We ran PBEsol on WTaRuNi in Pmmm and found that its phonon-limited resistivity at 300 K is 13 μΩ cm.
We ran mTASK on Na2YBiTe4 in P2/m and found that its calculated band gap is 2.5 eV.
When Pb₄SbBiO in I4mm is calculated with mBEEF, the volume is 29 Å³/atom.
When Pd₄Al₃ in Immm is calculated with PBEsol, the density of states within about 0.4 eV of the Fermi level is 0.376 states/eV per atom, the shear modulus (Hill average) is 46.76 GPa, the Young's modulus (Hill average) is 127.8 GPa, the highest zone-centre vibration of the computed cell is 343.9 cm⁻¹, the Poisson's ratio (Hill average) is 0.367 and the longitudinal speed of sound in a polycrystal is 5.172 km/s.
When AlTe in R3m is calculated with HSE06+D3(BJ), the calculated smallest direct gap is 2.431 eV.
When RhIr2Mg3 in P4/mmm is calculated with rVV10, the volume is 15 Å³/atom.
When chalcopyrite-type ZnSnSb₂ ([110] axis strained uniaxially by -2%) is calculated with HISS, the calculated smallest direct gap is 0.817 eV. Experimentally, unstrained ZnSnSb2 (chalcopyrite, I-42d) has a band gap of 0.4 eV (298 K).
We ran HSE12s+SOC on Ti₃TaNb₂W₃Al₃ in Cmm2 and found that its calculated band gap is 0.0 eV.
When SrH₂PbO₂BrCl in Cm ([100] axis strained uniaxially by +3%) is calculated with MS0, the energy relative to the unstrained cell is 1.236 meV/atom and the uniaxial stress, positive in tension is 0.839 GPa.
We ran HSE06 on ordered Cs₀.₇₅K₀.₂₅H in Cmmm and found that its shear modulus (Hill average) is 7.54 GPa, its Young's modulus (Hill average) is 18.22 GPa, its highest zone-centre vibration of the computed cell is 749.4 cm⁻¹, its Poisson's ratio (Hill average) is 0.208, its longitudinal speed of sound in a polycrystal is 2.604 km/s and its transverse speed of sound in a polycrystal is 1.581 km/s.
We ran HSEsol on MgCdSe2 in P-4m2 (-3.6% biaxial strain in the (001) plane, other dimensions held) and found that its calculated smallest direct gap is 2.538 eV.
When La4Mg3Ga in R-3m (+3% uniaxial strain along [1-100], other dimensions held) is calculated with PBEsol, the density of states within about 0.2 eV of the Fermi level is 1.058 states/eV per atom, the energy relative to the unstrained cell is 6.305 meV/atom and the uniaxial stress, positive in tension is 2.202 GPa.
When RhPt in P4/mmm is calculated with vdW-DF-cx, the density of states within about 0.2 eV of the Fermi level is 1.782 states/eV per atom and the mean Fermi velocity is 3.880 10⁵ m/s.
When Ti2AuC in R3m is calculated with rev-vdW-DF2, the energy of formation is -0.7 eV/atom.
We ran r2SCAN on Hf₄RhGa in P4/mmm and found that its calculated band gap is 0.0 eV.
When Cu₂In₃ in P3̄m1 is calculated with r2SCAN, the resistivity times mean free path, ρλ (along c) is 10.07 10⁻¹⁶ Ω m².